{"formula": "cubic Y2O3", "sg": "Ia-3", "case": "N on O's site next to a vacancy of O, charge +2, spin 1/2, about C1 symmetry, nucleus: Y with 5 O at 2.22 to 2.34 Å and 1 N at 2.39 Å, 2.39 Å from the atom with the most spin", "xc": "HSE06", "remark": "the isotropic part lacks core polarization", "isotropic ⁸⁹Y hyperfine coupling a [MHz]": 4.91, "axial ⁸⁹Y hyperfine coupling b (A∥ = a + 2b) [MHz]": -0.65}